First-principles data

With r2SCAN, we obtain for Be migration by the vacancy mechanism in TiC (Fm-3m) (on C's site, paired with a vacancy of C) (remark: not checked against measurements) an Eb(solute–vacancy), with Eb > 0 for attraction of 0.35 eV.
Calculations on vacancy-mediated migration of Os in tetragonal Ti2CN (I41/amd) (atomically ordered alloy, impurity substituting for titanium and paired with a vacant titanium site) with PBEsol on r2SCAN geometries (remark: not checked against measurements) yield an Eb(solute–vacancy), with Eb > 0 for attraction of 0.43 eV.
With optB86b-vdW on r2SCAN geometries, we obtain for vacancy-mediated migration of Cu in cubic rhodium aluminide (RhAl) (Pm-3m) (substitutional on the Rh site, paired with V_Rh) (remark: not checked against measurements) an Eb(solute–vacancy), with Eb > 0 for attraction of 0.07 eV.
Calculations on vacancy-mediated migration of Bi in cubic tantalum carbide (TaC) (Fm-3m) (substitutional on the C site, paired with V_C) with RPBE on r2SCAN geometries (remark: not checked against measurements; may not be converged with the cell's size) yield an Eb(solute–vacancy), with Eb > 0 for attraction of 0.47 eV.
With optB86b-vdW on r2SCAN geometries, we obtain for vacancy-mediated migration of Fe in hexagonal tantalum disilicide (TaSi2) (P6222) (substitutional on the Ta site, paired with V_Ta) (remark: not checked against measurements) an Eb(solute–vacancy), with Eb > 0 for attraction of 0.22 eV.
Calculations on vacancy-mediated migration of Sn in hexagonal molybdenum phosphide (MoP) (P-6m2) (substitutional on the P site, paired with V_P) with optB86b-vdW on r2SCAN geometries (remark: not checked against measurements) yield an Eb(solute–vacancy), with Eb > 0 for attraction of 0.08 eV.
With r2SCAN, we obtain for vacancy-mediated migration of Mn in cubic ruthenium monosilicide (RuSi) (Pm-3m) (substitutional on the Ru site, paired with V_Ru) (remark: not checked against measurements) an Eb(solute–vacancy), with Eb > 0 for attraction of -0.10 eV.
Calculations on vacancy-mediated migration of Pt in hexagonal Ti2AlC (P63/mmc) (substitutional on the Al site, paired with V_Al) with optB86b-vdW on r2SCAN geometries (remark: not checked against measurements) yield an Eb(solute–vacancy), with Eb > 0 for attraction of 0.21 eV.
With optB86b-vdW on r2SCAN geometries, we obtain for vacancy-mediated migration of Be in cubic scandium trialuminide (Al3Sc) (Pm-3m) (substitutional on the Al site, paired with V_Al) (remark: not checked against measurements) an Eb(solute–vacancy), with Eb > 0 for attraction of -0.05 eV.
With optB86b-vdW on r2SCAN geometries, we obtain for Ir migration by the vacancy mechanism in TaN (P-62m) (on Ta's site, paired with a vacancy of Ta) (remark: not checked against measurements; may not be converged with the cell's size) an Eb(solute–vacancy), with Eb > 0 for attraction of 0.04 eV.
With RPBE on r2SCAN geometries, we obtain for vacancy-mediated migration of Rh in orthorhombic nickel monosilicide (NiSi) (Pnma) (Rh on an Si site next to an Si vacancy, the lowest-energy complex having Rh shifted to Ni's site, axis order b < a < c) (remark: not checked against measurements; may not be converged with the cell's size; the host rearranges differently round the pair and the lone vacancy) an Eb(solute–vacancy), with Eb > 0 for attraction of 0.55 eV.
Calculations on vacancy-mediated migration of Ta in cubic trinickel silicide (Ni3Si) (Pm-3m) (substitutional on the Ni site, paired with V_Ni) with PBEsol on r2SCAN geometries (remark: not checked against measurements) yield an Eb(solute–vacancy), with Eb > 0 for attraction of 0.31 eV.
With optB86b-vdW on r2SCAN geometries, we obtain for vacancy-mediated migration of Ni in hexagonal niobium nitride (NbN) (P-6m2) (substitutional on the N site, paired with V_N) (remark: not checked against measurements) an Eb(solute–vacancy), with Eb > 0 for attraction of 0.74 eV.
Calculations on Cr migration by the vacancy mechanism in ZrC (Fm-3m) (on Zr's site, paired with a vacancy of Zr) with r2SCAN (remark: not checked against measurements) yield an Eb(solute–vacancy), with Eb > 0 for attraction of 1.15 eV.
Calculations on vacancy-mediated migration of Cd in cubic trimolybdenum silicide (Mo3Si) (Pm-3n) (substitutional on the Mo site, paired with V_Mo) with optB86b-vdW on r2SCAN geometries (remark: not checked against measurements) yield an Eb(solute–vacancy), with Eb > 0 for attraction of 1.64 eV.
Calculations on W migration by the vacancy mechanism in OsAl (Pm-3m) (on Al's site, paired with a vacancy of Al) with optB86b-vdW on r2SCAN geometries (remark: not checked against measurements; in the lowest pair an atom of Os has filled the Al vacancy and left its own site empty) yield an Eb(solute–vacancy), with Eb > 0 for attraction of 0.04 eV.
Calculations on vacancy-mediated migration of Ta in orthorhombic dimolybdenum carbide (Mo2C) (Pbcn) (replacing molybdenum, paired with a molybdenum vacancy, with a < c < b) with PBEsol on r2SCAN geometries (remark: not checked against measurements) yield an Eb(solute–vacancy), with Eb > 0 for attraction of 0.02 eV.
With r2SCAN, we obtain for Ag migration by the vacancy mechanism in ZrB2 (P6/mmm) (on Zr's site, paired with a vacancy of Zr) (remark: not checked against measurements; may not be converged with the cell's size) an Eb(solute–vacancy), with Eb > 0 for attraction of 0.02 eV.
With RPBE on r2SCAN geometries, we obtain for vacancy-mediated migration of Bi in hexagonal molybdenum monocarbide (MoC) (P-6m2) (substitutional on the C site, paired with V_C) (remark: not checked against measurements) an Eb(solute–vacancy), with Eb > 0 for attraction of 0.46 eV.
Calculations on vacancy-mediated migration of Bi in cubic nickel monoaluminide (NiAl) (Pm-3m) (Bi substituting for Ni together with an Ni vacancy as the initial state, whose lowest-energy solute-vacancy complex places Bi on an Al site) with RPBE on r2SCAN geometries (remark: not checked against measurements; may not be converged with the cell's size; the host rearranges differently round the pair and the lone vacancy) yield an Eb(solute–vacancy), with Eb > 0 for attraction of 0.65 eV.
With RPBE on r2SCAN geometries, we obtain for vacancy-mediated migration of Mo in cubic IrAl (Pm-3m) (substitutional on the Ir site, paired with V_Ir) (remark: not checked against measurements; may not be converged with the cell's size; a structure wasn't relaxed in its final electronic state) an Eb(solute–vacancy), with Eb > 0 for attraction of -0.32 eV.
With r2SCAN, we obtain for vacancy-mediated migration of Mg in cubic niobium carbide (NbC) (Fm-3m) (substitutional on the Nb site, paired with V_Nb) (remark: not checked against measurements) an Eb(solute–vacancy), with Eb > 0 for attraction of -0.09 eV.
With r2SCAN, we obtain for vacancy-mediated migration of Co in orthorhombic zirconium disilicide (ZrSi2) (Cmcm) (replacing Zr, paired with a vacancy on the Zr sublattice, axis lengths c < a < b) (remark: not checked against measurements) an Eb(solute–vacancy), with Eb > 0 for attraction of 0.76 eV.
Calculations on vacancy-mediated migration of Zn in tetragonal Ru2Al3 (I4/mmm) (substitutional on the Ru site, paired with V_Ru) with r2SCAN (remark: not checked against measurements) yield an Eb(solute–vacancy), with Eb > 0 for attraction of 0.39 eV.